Formula	Space group	Theory	Remark	Formation energy [eV per atom]
MgHfAuZn	F4̄3m	MS2	-	-0.40
V₂NiPd₅	I4/mmm	r²SCAN	doubtful	-0.22
ordered Sn₀.₄Si₀.₁Ge₀.₅	Imm2	HSE06	-	0.08
InNbS4	P2/c	HSE06	-	-0.71
ScTi₂PtN	I4/mcm	rSCAN	-	-1.47
HfCuZn4	P6/mmm	OFR2	doubtful: it includes the strain energy of another functional's geometry	-0.14
CsIrS₂	R3̄m	MACE-MPA-0 (machine-learned potential)	-	-0.34
Ca2IrPt3	R-3m	PBEsol	-	-0.79
ordered Mg₀.₇₅Zn₀.₂₅Pt	I4/mmm	PBEsol	-	-0.76
Ti4ZnInN2	P-6m2	r²SCAN	-	-1.18
NbInSn	Cmcm	PET-OMAD-S (machine-learned potential)	-	-0.03
Ge3O4	P21/c	rVV10	-	-1.51